Computed values

[LDA] HfTe2 in P-3m1: mean density of states in a window of roughly ±0.2 eV centred on E_F = 0.314 states/eV per atom, ⟨v_F⟩ = 5.609 10⁵ m/s
[LAK] TiMoIr3Co3 in P-4m2, +2% biaxial strain in the (001) plane: mean density of states in a window of roughly ±0.2 eV centred on E_F = 0.544 states/eV per atom, E_strain = 13.81 meV atom⁻¹, average of the two in-plane principal stresses (tension taken as positive) = 8.059 GPa
[PBE] Pd3Ag3Sn2 in P4mm, at 10 GPa: mean density of states in a window of roughly ±0.2 eV centred on E_F = 0.357 states/eV per atom
[PBE+SOC] Ga2NP in P3m1: mean density of states in a window of roughly ±0.2 eV centred on E_F = 0.087 states/eV per atom
[r2SCAN] Fe3PtPd in P4mm: mean density of states in a window of roughly ±0.2 eV centred on E_F = 0.547 states/eV per atom, near-E_F spin polarization = -57.96 %, largest atomic spin magnetic moment = 3.331 μ_B
[WC] YRh5 in P6/mmm: mean density of states in a window of roughly ±0.2 eV centred on E_F = 1.235 states/eV per atom
[PBEsol] ZrWN2 in P-3m1: mean density of states in a window of roughly ±0.2 eV centred on E_F = 0.283 states/eV per atom, ⟨v_F⟩ = 3.963 10⁵ m/s
[PBEsol] Fe3Co in Pmm2, on the lattice of Ru3Co: mean density of states in a window of roughly ±0.2 eV centred on E_F = 0.658 states/eV per atom, ⟨v_F⟩ = 3.679 10⁵ m/s, near-E_F spin polarization = -42.98 %, largest atomic spin magnetic moment = 2.726 μ_B, directionally averaged bare plasma frequency = 5.695 eV, orientationally averaged ρλ figure of merit = 9.498 10⁻¹⁶ Ω m²
[r2SCAN] Hf2Ti3N5 in Immm: mean density of states in a window of roughly ±0.2 eV centred on E_F = 0.350 states/eV per atom
[r2SCAN+SOC] Pb2CuCdO4 in P4/mmm, at 1.5 GPa: mean density of states in a window of roughly ±0.2 eV centred on E_F = 0.102 states/eV per atom
[LDA] Sn7Ge in P-43m, +1.5% biaxial strain in the (110) plane: mean density of states in a window of roughly ±0.2 eV centred on E_F = 0.087 states/eV per atom, E_strain = 3.907 meV atom⁻¹, average of the two in-plane principal stresses (tension taken as positive) = 1.304 GPa
[LDA] MoVS4 in P-6m2: mean density of states in a window of roughly ±0.2 eV centred on E_F = 0.458 states/eV per atom, near-E_F spin polarization = -18.85 %, largest atomic spin magnetic moment = 0.334 μ_B
[PBE] Na3As-type Rb3As in P63/mmc (remark: doubtful): mean density of states in a window of roughly ±0.2 eV centred on E_F = 0.094 states/eV per atom
[PBE] SrPbRu2O6 in Amm2, +0.8% biaxial strain in the (001) plane: mean density of states in a window of roughly ±0.2 eV centred on E_F = 0.537 states/eV per atom
[PBE] Ag in Fm-3m: mean density of states in a window of roughly ±0.2 eV centred on E_F = 0.274 states/eV per atom, ⟨v_F⟩ = 13.96 10⁵ m/s, modulus of rigidity (Hill average) = 27.52 GPa, isotropic Young's modulus in the Voigt–Reuss–Hill (VRH) scheme = 75.00 GPa, elastic stiffness constant C11 = 110.8 GPa, elastic stiffness constant C12 = 81.09 GPa; vs experiment: shear modulus 28 GPa (fcc), Young's modulus 75.8 GPa (fcc), C11 119 GPa (single crystal), C12 93.4 GPa (fcc, 298 K)
[PBE] Rh2Co4Ni in Imm2, -1.6% biaxial strain in the (100) plane: mean density of states in a window of roughly ±0.2 eV centred on E_F = 1.318 states/eV per atom, near-E_F spin polarization = -32.48 %, largest atomic spin magnetic moment = 1.799 μ_B, E_strain = 8.035 meV atom⁻¹, average of the two in-plane principal stresses (tension taken as positive) = -6.835 GPa
[PBEsol] B31 RhGe, +0.8% uniaxial strain along [100]: mean density of states in a window of roughly ±0.2 eV centred on E_F = 0.429 states/eV per atom, E_strain = 0.502 meV atom⁻¹, axial stress under uniaxial loading (tensile positive) = 1.571 GPa
[PBE] NiAs-type NiSe, +2% biaxial strain in the (11-20) plane: mean density of states in a window of roughly ±0.2 eV centred on E_F = 0.591 states/eV per atom
[optB86b-vdW] SrTiNi2Zn in Amm2, +1% biaxial strain in the (001) plane: mean density of states in a window of roughly ±0.2 eV centred on E_F = 0.901 states/eV per atom
[PBE+U] La2MnHfO6 in P4/mmm, at 3 GPa: mean density of states in a window of roughly ±0.2 eV centred on E_F = 0.301 states/eV per atom, near-E_F spin polarization = 20.94 %, largest atomic spin magnetic moment = 4.237 μ_B
[PBEsol] VCoAg in Imm2, +1.5% biaxial strain in the (001) plane (remark: doubtful): mean density of states in a window of roughly ±0.2 eV centred on E_F = 0.933 states/eV per atom, ⟨v_F⟩ = 1.894 10⁵ m/s
[PBE] PtPdNi2Ge4 in Pm, +1% biaxial strain in the (001) plane: mean density of states in a window of roughly ±0.2 eV centred on E_F = 0.305 states/eV per atom, E_strain = 1.767 meV atom⁻¹, average of the two in-plane principal stresses (tension taken as positive) = 1.835 GPa
[PBE] NbSe2, two-dimensional (2D) nanosheet: mean density of states in a window of roughly ±0.2 eV centred on E_F = 0.700 states/eV per atom, average two-dimensional elastic modulus E_2D = 71.88 N/m
[PBEsol] CoRuCuAl in I-4m2, on the lattice of CoNiCuAl: mean density of states in a window of roughly ±0.2 eV centred on E_F = 1.002 states/eV per atom, ⟨v_F⟩ = 2.173 10⁵ m/s, near-E_F spin polarization = -24.16 %, largest atomic spin magnetic moment = 0.857 μ_B